With r2SCAN ΔSCF on r2SCAN+rVV10 geometries, we obtain for a surface Ti atom (bonded to 8 Si, and to Cl of the adsorbate; 0.1 Å above the adsorbate-free surface's top heavy atom; one of 2 alike) beside intact adsorbed MoOCl4 on bare C54-TiSi2(001) (coverage 0.64 per nm²) (remark: its lab check passed, but had no case like this; the thin slab distorts; the surface is metastable, as it has a lower form; partly dissociated, with a bond stretched by over 18%; at best metastable, as a reacted form is lower) a Ti 2p3/2 CLS in the initial-state approximation, relative to the substrate peak of 1.06 eV.
With transition-state theory on rev-vdW-DF2//r2SCAN+rVV10, we obtain for the reaction CH3(g) + H* → CH4(g) (abstraction by a radical) at a surface N adatom on H-terminated InN(0001)-(2×2) with N adatoms (1.30 nm² cell) (remark: r2SCAN+rVV10 missed its lab check on barriers; a higher saddle may lie on the way; the barrier may be largely the molecule's release from another site) a log₁₀ of the rate of crossing the barrier from the gas, per free site, in s⁻¹, at p = 1 Torr and T = 400 °C of 3.2, a log₁₀ of the rate of crossing the barrier from the gas, per free site, in s⁻¹, at p = 1 Torr and T = 550 °C of 3.3 and a log₁₀ of the rate of crossing the barrier from the gas, per free site, in s⁻¹, at p = 1 Torr and T = 700 °C of 3.5.
With RPBE//rev-vdW-DF2, we obtain for cyclo[CH2CH2CH2CH2CH]* → cyclo[CH2CH2CH2CHCH]* + H* on Pt(111) (remark: not checked against measurements) a reaction energy relative to isolated adsorbed species, without coadsorbate interactions of -0.24 eV.
With ωB97M-V//ωB97X-D3(BJ), we obtain for gaseous PdCl2(tmeda) (name: dichloro(tetramethylethylenediamine)palladium) an energy change of the cation on relaxation from the neutral geometry of -0.34 eV and an energy of the optimised anion relative to the vertically formed anion of -0.94 eV.
With RPBE on rescaled r2SCAN geometries, we obtain for an extra O atom in amorphous Cu50Zr50 (in one cell, at the highest saddle of the easiest endless path, with nearby atoms Zr 1.98, Zr 2.03, Zr 2.05 Å away, without zero-point energy) (remark: not checked against measurements; a site's energy may be too low, if the glass itself settled; a most stable site has a host atom moved to another place, and a lower one may have been missed; for H in metallic glasses such barriers are mostly above the measured ones; a learned potential made the glass) a diffusion barrier of 1.66 eV.
With HSE06 hybrid DFT, we obtain for a substitutional Pt dopant neighboring the Li interstitial (Pt_{Si}–Li_{i}) in Si (net spin 0 μB at charge +1 and 1 μB at charge 0) (remark: the spin is unsure; such values missed their lab check) a Franck–Condon shift dFC in charge state +1, from the geometry of charge state 0 of 0.10 eV, a Huang–Rhys factor for lattice relaxation after the charge-state change 0 → +1, evaluated in charge state +1 of 5.2, an effective phonon energy ħΩ in charge state +1, along the +1/0 configuration coordinate of 20 meV, a Franck–Condon shift dFC in charge state 0, from the geometry of charge state +1 of 0.10 eV, a Huang–Rhys factor for lattice relaxation after the charge-state change +1 → 0, evaluated in charge state 0 of 5.1 and an effective phonon energy ħΩ in charge state 0, along the +1/0 configuration coordinate of 19 meV.
Calculations on the recoil ejection of ZnF from the surface of (10-10) facet of wurtzite-structure ZnO, bare before replacement of O by 2 F at 6.0 nm⁻² (kick along the outward normal to the group ZnF as a whole with ligands that it shared with its neighbours, which has 1 Zn-O, 2 Zn-F and 1 F-Zn bonds to the surface and whose Zn lies 0.75 Å below the highest atom, 1.34 nm² cell at 0 K) with r2SCAN+rVV10 on r2SCAN geometries (remark: not checked against measurements) yield an E_removal (neutral ZnF to infinite separation, unrelaxed) of 8.63 eV.
With HSE06 (relaxed in HSE06), we obtain for interstitial H in amorphous In-Ge-O with an In/Ge atomic ratio of 5/1 (155-atom sample no. 3) (remark: a learned potential made the glass; the activation energy is too high, to judge by measurements on In-Ga-Zn oxides) a long-range migration enthalpy Em from the ground-state site, q = +1 of 1.25 eV.